Computed values

Ru2MgGe2 (space group P4/mbm, tetragonal), substitutional Fe on the Ru site, 1/12 substitution | r2SCAN+rVV10 | density of electronic states g(E) within roughly 0.4 eV on either side of the Fermi level: 0.370 states/eV per atom